Crystal; Symmetry; Theory; Result
monoclinic Sc2Pd2Ag; C2/c, No. 15; r2SCAN meta-GGA; "width of the photon-energy range with hyperbolic dispersion 0.00 eV; mean imaginary dielectric constant ε₂ due to interband transitions at wavelengths of 800 to 2500 nm 36"
tetragonal ScTa4Mn5; P4/mmm, No. 123; r2SCAN meta-GGA; "interband contribution to ε_2 at 3 eV 22; interband contribution to ε_2 at 5 eV 14"
tetragonal LaIrIn4Ga; P4/mmm, No. 123; r2SCAN meta-GGA; "first-neighbor distance r(Ir–In) 2.76 Å; first-neighbor distance r(In–Ga) 3.28 Å; first-neighbor distance r(La–In) 3.28 Å"
Sc3SbS; C2/c; r2SCAN meta-GGA; "first-neighbor distance r(Sc–S) 2.51 Å; first-neighbor distance r(Sc–Sb) 2.90 Å"
orthorhombic ordered Sn0.25Ge0.75Te; Pmn21, No. 31; r²SCAN+rVV10; "hole eff. mass (b direction) 0.18 mₑ; hole effective mass along the a axis 0.21 mₑ; hole effective mass along the c axis 0.35 mₑ"
orthorhombic CaSn4Te5; Immm, No. 71; r²SCAN+rVV10; "shear modulus of elasticity 28.4 GPa; Young's modulus of elasticity 70.7 GPa; Poisson ratio 0.24; calculated density 6.00 g/cm3; bulk modulus (K) 45.9 GPa; A_U 2.5"
hexagonal NbMnB4; P6/mmm, No. 191; r2SCAN meta-GGA; "average partial charge on niobium by Bader partitioning 1.41 e; average partial charge on manganese by Bader partitioning 1.00 e; average partial charge on boron by Bader partitioning -0.60 e"
CrFe2Pt8; C2/m; r2SCAN meta-GGA; calculated fundamental gap including spin–orbit effects 0.00 eV